Computed values

Compound, Space group, Method, Bulk modulus [GPa], experiment
AlBN₂, "I4̄2d, tetragonal", r2SCAN, 279, -
rhombohedral Sb₂Te₃, -, r2SCAN+rVV10, 31, bulk modulus = 44.8 GPa (single crystal)
Ti₄MnInGaAl, "Pmmm, orthorhombic", r2SCAN, 103, -
ThMn₂GaGe, "I4mm, tetragonal", r2SCAN, 95, -